Computed values

Task: estimate the SevenNet-0 (machine-learned potential) result for anti-PbCl2-type Cs2Se (input structure in space group P21/c).
Answer: E − E(Fdd2) -61.58 meV per atom

Task: estimate the PET-OMAD-S (machine-learned potential) result for GeSe2 (Pa-3, cubic) (remark: doubtful: it includes the strain energy of another functional's geometry).
Answer: E − E(Fdd2) 159.7 meV per atom